First-principles data

DFT-r2SCAN run on Al2FeMn (space group P4/mmm) (remark: doubtful: it relaxed to a cell whose proportions differ from the given one's by over 8%) finished: elastic constant C33 = 167.7 GPa, elastic constant C44 = 16.12 GPa, largest spin moment on one atom = 3.359 μB
DFT-PBEsol run on GaCs4Br5 (space group I4) finished: elastic constant C33 = 27.49 GPa, elastic constant C44 = 2.67 GPa, Poisson's ratio (Hill average) = 0.304, longitudinal speed of sound in a polycrystal = 2.227 km/s, transverse speed of sound in a polycrystal = 1.182 km/s, elastic Debye temperature = 112.2 K